First-principles data

transition-state theory on r2SCAN+rVV10 run on amorphous SiO2 with 4.1 OH/nm², reaction O-H* + MoCl5 → O-MoCl4* + HCl at a full inhibitor layer of butyltrihydroxysilane (bound by Si(nBu)(OH)3 + H* → SiC4H11O2* + H2O; 2.8 per nm²), less one molecule per cell,, 1.45 nm² cell, gas at 10 Pa (remark: not checked against measurements; one patch of a glass that a learned potential made; the slab has a lower form; with estimated vibrations) finished: log10 of the net rate per site in s⁻¹ at 250 °C, ignoring competing reactions = -0.6, log10 of the net rate per site in s⁻¹ at 400 °C, ignoring competing reactions = -0.8, log10 of the net rate per site in s⁻¹ at 550 °C, ignoring competing reactions = -1.0